Simulation summary

HfSiO4 (space group #141), Ti dopant on a Hf site paired with a vacant Si site (TiHf–VSi), charge -3, spin 1/2, about Cs symmetry, nucleus: Ti with 6 O at 1.75 to 2.39 Å, part of the defect, 3.73 Å from the atom with the most spin
functional: r²SCAN on HSE06 geometries
remark: transition-metal guests' couplings missed their lab check; in a test radical the isotropic part was over 25% off the all-electron value
isotropic part of the ⁴⁷Ti hyperfine tensor: -0.05 MHz
dipolar hyperfine constant T for ⁴⁷Ti (A∥ = a_iso + 2T): -0.12 MHz

amorphous oxide of In and Ga in the atomic ratio 3:1, Ga atom (bonded to 4 O; 3.69 Å from the defect) at interstitial H (charge -1; as H on metal; nearest metals In at 1.7 Å, In at 2.1 Å, In at 2.9 Å, Ga at 3.0 Å and In at 3.6 Å)
functional: r2SCAN
remark: not checked against measurements; a learned potential made the glass; usually not the lowest form at this charge; includes a lasting rearrangement of the glass; without the cell's charged background, about 0.2 eV higher per unit of positive charge; with the core hole its sign may differ
Ga 1s XPS binding energy shift (initial-state approximation) referenced to the mean of all Ga sites in the defect-free film: -0.11 eV
initial-state Ga 1s core-level binding energy shift relative to the same atom in the defect-free structure: 0.07 eV

fluorinated (001) surface of monoclinic ZrO2 with 7.5 bridging F per nm², recoil ejection of ZrF2 from the surface, kick along the outward normal to the group ZrF2 as a whole with ligands that it shared with its neighbours, which has 4 Zr-O and 2 F-Zr bonds to the surface and whose Zr lies 1.14 Å below the highest atom, 1.07 nm² cell at 0 K, one trajectory after a recoil of 13.88 eV, the departing fragment being the kicked atoms with any ligands that hung on them, less any that have broken away
functional: r²SCAN molecular dynamics
elevation gain of the departing fragment at 13.13 fs: 0.58 Å
elevation gain of the departing fragment at 24.28 fs: 1.01 Å
elevation gain of the departing fragment at 39.28 fs: 1.51 Å
elevation gain of the departing fragment at 56.26 fs: 2.01 Å
elevation gain of the departing fragment at 76.46 fs: 2.51 Å
elevation gain of the departing fragment at 102.79 fs: 3.01 Å

α-Al2O3, Bi incorporated on the Al sublattice, μ_tot(q = +2) = 0 μB, μ_tot(q = +1) = 1 μB
functional: DD-r²SCAN
E(+2/+1) - E_VBM: 3.58 eV
E_CBM - E(+2/+1): 6.57 eV

amorphous oxide of Ga and Zn in the atomic ratio 1:2, Zn atom (bonded to 4 O; 3.56 Å from the defect) at an O vacancy holding two H (charge +2; as one H on metal and a hydroxyl; the missing O was bonded to 1 Ga and 3 Zn; nearest metals Zn at 1.7 Å, Zn at 2.0 Å, Zn at 2.9 Å, Ga at 3.0 Å and Zn at 3.1 Å)
functional: r2SCAN
remark: such values missed their lab check; a learned potential made the glass; includes a lasting rearrangement of the glass; the sign means little, as η is near 1
electric quadrupole interaction constant C_Q(⁶⁷Zn): 18.2 MHz
quadrupolar asymmetry: 0.90

NiSi2 (space group #225), vacancy-assisted Li migration, on Si's site, paired with a vacancy of Si
functional: PBEsol on r²SCAN geometries
remark: the same calculation in r2SCAN missed its lab check; may not be converged with the cell's size; an upper bound
activation energy of diffusion at a fixed vacancy concentration: 1.58 eV

In2O3 in the Ia-3 structure with 1.56% substitution of In by Sc (4.8×10²⁰ cm⁻³), periodic array of neutral dopants, site beside 6 O, at the undoped r2SCAN lattice, site symmetry 2, no spin-orbit coupling
functional: TASK on r²SCAN geometries
remark: the same calculation in HSE06 missed its lab check; another form is close in energy, and other methods may prefer it
calculated bandgap shift upon doping, measured between the host-like band edges: 0.047 eV

near-interfacial O_i defect in an a-La2O3/a-SiO2 stack, 5.3 Å into the amorphous La2O3 from interface 1, bonded to 3 La + 1 O at charge +2, bonded to 4 La at charge -2
functional: HSE06
remark: one site in one model; this method missed its lab check
effective correlation energy U_eff at charge state +1: -1.18 eV

hydroxylated (-111) surface of monoclinic HfO2 (2.3 terminal OH/nm², 2.3 bridging OH/nm², 2.3 H2O/nm²), O atom (in C5H7O2; bonded to C, and to Hf of the surface) of reacted acetylacetone (enol) (split into C5H7O2 (on Hf) and H (on O)), coverage 0.76 per nm²
functional: PBEsol ΔSCF on r²SCAN+rVV10 geometries
remark: not checked against measurements; other products may be lower
O 1s binding energy shift relative to O bonded to C in gas-phase acetylacetone: -0.88 eV

pristine GaAs(110), etch step (*As)2(*AsBr)GaBr → the surface without it + GaBr(g) (GaBr leaving; once the site has reacted with 1 Br2), 1.35 nm² cell
functional: RPBE//r²SCAN+rVV10
remark: not checked against measurements; it's only for a move to another site
energy of reaction to the adsorbed products, before desorption: 0.84 eV

a-In–Ga–Zn–O with cation ratio In:Ga:Zn = 3:1:1, O atom (bonded to 1 In and 2 Ga; 3.76 Å from the defect) at an O vacancy (charge +2; the missing O was bonded to 4 In; nearest metals In at 2.2 Å, In at 2.5 Å, In at 2.6 Å, In at 2.7 Å and In at 3.1 Å)
functional: r2SCAN
remark: not checked against measurements; a learned potential made the glass; without the cell's charged background, about 0.2 eV higher per unit of positive charge; with the core hole its sign may differ
O 1s XPS binding energy shift (initial-state approximation) referenced to the mean of all O sites in the defect-free film: 0.30 eV
initial-state O 1s core-level binding energy shift relative to the same atom in the defect-free structure: 0.06 eV

N2O(ads) → NO(ads) + N(ads) on Ir(111) at a Cl precoverage of 7.8 nm⁻², 1.03 nm² cell
functional: optB88-vdW//rev-vdW-DF2
remark: the same calculation in rev-vdW-DF2 missed its lab check on clean surfaces' barriers; the layer rearranges into a higher form than its reference, and a lower one may exist; the search may have missed a lower arrangement of the layer; an earlier saddle may be higher
activation energy of the reverse reaction from the separately adsorbed products: 1.28 eV

hydroxylated cubic bixbyite In2O3(111) with 3.4 bridging OH groups per nm², reaction O-Sn(tBu)(NMe2)2* + H2O → O-Sn(tBu)(NMe2)(OH)* + HNMe2 (co-reactant's ligand exchange; following O-H* + Sn(tBu)(NMe2)3 → O-Sn(tBu)(NMe2)2* + HNMe2; the grafted Sn is bonded to one O of the surface), 1.78 nm² cell
functional: rev-vdW-DF2//r²SCAN+rVV10
remark: not checked against measurements
precursor-state adsorption energy before reaction (negative = bound): -0.73 eV
E(separated products) − E(separated reactants): -0.02 eV
reaction energy from separated reactants to separated products, best site found: -0.22 eV
ΔE_rxn from the separated reactants to the adsorbed products, prior to desorption: -0.27 eV
energy required to desorb the gaseous product: 0.24 eV

reaction Mo(C6H6)2* + O* → Mo(cyclo[CCHCHCHCHCH])(C6H6)* + OH* on Mo(110) precovered with 9.1 O per nm², 1.75 nm² cell
functional: r²SCAN+rVV10//rev-vdW-DF2
remark: the same calculation in rev-vdW-DF2 missed its lab check on clean surfaces' barriers; the barrier may be far too high, as the path may not begin at the reactant's lowest pose; the clean surface's cell may differ in width
difference in gas-referenced transition-state energy between the covered and clean surfaces (covered − clean): 1.00 eV

surface reaction CH3Br(ads) → CH3(ads) + Br(ads) on ScSi(010) with mixed Sc/Si termination (c < a < b)
functional: r²SCAN+rVV10//rev-vdW-DF2
remark: the same calculation in rev-vdW-DF2 missed its lab check
barrier height from the adsorbed reactant to the transition state: 0.04 eV
apparent activation energy relative to the gas-phase reactant: -0.69 eV

amorphous In-Zn oxide (In:Zn = 1:1), O atom (bonded to 1 In and 2 Zn; 3.41 Å from the defect) at interstitial H (charge +1; as a hydroxyl; nearest metals Zn at 2.5 Å, Zn at 2.5 Å, In at 2.7 Å, In at 3.0 Å and In at 3.0 Å)
functional: LAK on r²SCAN geometries
remark: such values missed their lab check; a learned potential made the glass
¹⁷O quadrupole coupling C_Q (eQV_zz/h): -3.03 MHz

a-In–Ga–Zn–O with cation ratio In:Ga:Zn = 2:1:3, O atom (bonded to 1 In and 2 Zn; 3.71 Å from the defect) at interstitial H (charge -1; as a hydroxyl; nearest metals Zn at 2.4 Å, Ga at 2.4 Å, Zn at 2.4 Å, Zn at 2.7 Å and Ga at 3.1 Å)
functional: r2SCAN
remark: not checked against measurements; a learned potential made the glass; it may ionize in a larger cell; metals trap two of the electrons, and in HSE06 such forms are almost never as stable as charge +1; without the cell's charged background, about 0.2 eV higher per unit of positive charge; with the core hole its sign may differ
O 1s XPS binding energy shift (initial-state approximation) referenced to the mean of all O sites in the defect-free film: -0.32 eV
initial-state O 1s core-level binding energy shift relative to the same atom in the defect-free structure: -0.12 eV

hydrogen-terminated germanium (110) with one Ge-H bond per top-layer atom, etch step (*Ge)(*GeH)Ge(OH)2 + HF(g) → (*Ge)GeF(OH)2 + *GeH2 (HF breaking the Ge-Ge chain bond; once the site has reacted with 1 H2O), 1.36 nm² cell
functional: r²SCAN+rVV10
remark: this method missed its lab check on barriers; a higher saddle may lie on the way
activation energy Ea with respect to the adsorbed reactant state: 1.73 eV
transition state energy ETS referenced to the free reactants: 1.11 eV
backward activation energy Ea,b: 0.91 eV

aqueous cleavage of the Sn-O bond of Sn(OH)3-OGa(OH)2(H2O) (a cluster model of an oxide of In, Ga, Zn or Sn, such as IGZO or ITO) by HF with H3O⁺, 3 further explicit waters, etchant at 1 mol/L, its parts already together, a path on which the metal first binds the new group
functional: B3LYP-D4/C-PCM
remark: this method missed its lab check; the metal has fewer neighbors than in many solids, so may react far more easily than its film; the metal may hold too few waters; ωB97M-V's barriers on metals are below measured ones; forms with a further bridge, which can be much lower, were left out
free energy difference at 25 °C between the two points that fix the ωB97M-V barrier (upper minus lower): 54.9 kJ/mol

a-In–Ga–Zn–O with cation ratio In:Ga:Zn = 3:2:1, O atom (bonded to 3 In; 2.99 Å from the defect) at an O vacancy (charge +2; the missing O was bonded to 4 In; nearest metals In at 2.3 Å, In at 2.5 Å, In at 2.6 Å, In at 2.9 Å and In at 3.2 Å)
functional: LAK on r²SCAN geometries
remark: such values missed their lab check; a learned potential made the glass; the sign means little, as η is near 1
¹⁷O quadrupole coupling C_Q (eQV_zz/h): 4.60 MHz

aqueous-phase scission of the germanium–oxygen bond in GeCl(OH)2-OGeH3 (a molecular model for GeO2) by H3PO4, 3 further explicit waters, etchant at 1 mol/L, associative path
functional: PBE0-D3(BJ)/SMD//B3LYP-D4
remark: this method missed its lab check
G(product complex) − G(separated reactants) at 25 °C: 14.6 kJ/mol

β-Si3N4(0001) with 6.0 NH2 and 6.0 NH per nm², after 6.0 exchanges per nm² of NH2 for Cl, one impact of a neutral 50 eV Ar atom, incident along the normal, on a line that passes 0.08 Å from H 0.7 Å above the top and 0.49 Å from N 0.1 Å below the top, slab at 0 K, at the moment of the greatest force on the projectile
functional: r²SCAN+rVV10 on r²SCAN geometries
remark: not checked against measurements; one trajectory, not a mean
potential energy V (zero for the slab at rest with the projectile far away): 18.11 eV

HfZrO4 (space group #7), Al dopant on a Zr site paired with a Ti dopant on a Hf site (AlZr–TiHf), polar orthorhombic phase, Hf and Zr in alternate (001) planes, charge -2, spin 1/2, about C1 symmetry, nucleus: Hf with 7 O at 2.02 to 2.31 Å, 3.78 Å from the atom with the most spin
functional: PBEsol on HSE06 geometries
Voronoi atomic spin population ρ: 0.004 electrons

gaseous ScCl2(NHtBu), name: (tert-butylamido)dichloroscandium
functional: ωB97X-D3(BJ)
Sc–Cl distance (center to ligand): 2.310 Å
r(Sc-N): 1.936 Å
Cl-Sc-Cl bond angle: 125 degrees
minimum bond angle θ(Cl–Sc–N): 112 degrees
maximum Cl-Sc-N angle: 123 degrees

bilayer of GaSe-type Ga2SSe (Se-Ga-Ga-S from the bottom) on GaSe in AbbA BaaB stacking, sites lettered from the bottom, anions in capitals, strained to a common lattice
functional: rev-vdW-DF2
remark: not checked against measurements
potential step (top vacuum minus bottom vacuum): -265.8 mV
interlayer shear frequency ωS in the rigid-layer model: 12.9 cm^-1
interlayer breathing mode of rigid layers: 26.4 cm^-1

zinc-blende SiGe (space group F-43m), Zn on Si's site, an ordered alloy, net spin 2 μB at charge 0 and 1 μB at charge -1
functional: HISS
remark: the spin is unsure; such values missed their lab check
photon energy of vertical emission on electron capture at charge 0, if radiative: 1.06 eV
E_opt (vertical), electron photoionization to the conduction band from charge -1: 1.22 eV
vertical optical emission energy, defect to valence band, charge -1 before capture: 0.13 eV
E_abs for hole photoemission to the valence band from q = 0 (vertical): 0.29 eV

supported Mn_2 cluster on bare InP(110), lowest form found, unreacted with the surface
functional: PBEsol
remark: the same calculation in r2SCAN+rVV10 missed its lab check; an atom lies within the surface; the intact adatom is only metastable; a much lower form may have been missed; rests on an intact structure that is metastable against reacting with the surface; the heaped form may be barely stable, or a saddle
energy gain per atom on clustering of isolated adatoms (positive if clustering is favourable): 0.36 eV
detachment energy of one atom to an isolated adatom: 0.71 eV

dimethylamine adsorbed on an adsorbate-free Ag(111) surface, coverage 0.87 per nm², intact
functional: rev-vdW-DF2
shortest bond length between an N atom of the adsorbate and an Ag atom of the surface: 2.44 Å

HfB2 (space group #191), Ti interstitial (Ti_i)
functional: RPBE on r²SCAN geometries
remark: not checked against measurements; may not be converged with the cell's size; it pushes an atom of B off its site
heat of solution of Ti from bulk titanium: 11.81 eV

a-In–Ga–Zn–O with cation ratio In:Ga:Zn = 5:1:6, Zn atom (bonded to 4 O; 3.13 Å from the defect) at an O vacancy holding one H (charge +1; as H on metal; the missing O was bonded to 1 In and 2 Zn; nearest metals Zn at 1.9 Å, Zn at 2.0 Å, In at 2.3 Å, Zn at 2.8 Å and Zn at 3.1 Å)
functional: HSE06 on r²SCAN geometries
remark: such values missed their lab check; a learned potential made the glass; includes a lasting rearrangement of the glass
electric quadrupole interaction constant C_Q(⁶⁷Zn): 28.4 MHz

zinc-blende AlAs (space group F-43m), Mn on Al's site, in its lowest form at each charge
functional: r2SCAN
remark: not checked against measurements
relaxation volume in charge state 0: 1.9 Å^3
rate of change of formation energy with (001) in-plane biaxial tensile strain at charge 0: -10 meV/%
minimum ∂E_form/∂ε over orientations, uniaxial tension along [110] with lateral relaxation, charge state 0: -5 meV/%
dE_f/dε for uniaxial stress ∥ [110] (ε > 0 in tension, q = 0, max. over orientations): -5 meV/%

reaction Co(CH3CH(CH2)NC(CH3)NCH(CH3)CH3)* → Co* + CH3CH(CH2)NC(CH3)NCH(CH3)CH3* on Co/Si-terminated CoSi(100) precovered with 15.4 Si per nm², 1.56 nm² cell
functional: RPBE//rev-vdW-DF2
remark: this method puts whole depositions too far uphill; the surface itself rearranges; the layer rearranges into a higher form than its reference, and a lower one may exist; the layer rearranges into a lower form than its reference; an adsorbed state may be short-lived; the layer is metastable
reaction energy for separately adsorbed reactants and products: -0.63 eV